Computed values

| formula | system | functional | remark | common logarithm of the reaction probability per surface collision from the gas phase at 300 °C, layer blocking not included |
|---|---|---|---|---|
| N2H4* → 2 NH2* on O-precovered Mo(110) (10.7 O/nm²) | 1.12 nm² cell | harmonic transition-state theory on optB88-vdW//rev-vdW-DF2 | the same calculation in rev-vdW-DF2 missed its lab check on clean surfaces' barriers; the layer has a lower arrangement that the search missed; any barrier to entering the layer is left out | 0.0 |
| reaction Ru(C6H6)(chd)* → Ru(cyclo[CH2CHCHCHCHCH])(C6H6)* + H* on Ru(0001) precovered with 7.5 H per nm² | 1.59 nm² cell, chd: 1,3-cyclohexadiene | harmonic transition-state theory on rev-vdW-DF2 | this method missed its lab check on clean surfaces' barriers; any barrier to entering the layer is left out; may be too fast, as any rise to the separated fragments isn't counted | -0.7 |